First-principles data

DFT (LDA) gives Ni3V2O8 (Cmce) (remark: in its own antiferromagnetic order) a magnetic moment of 0.00 μB/atom.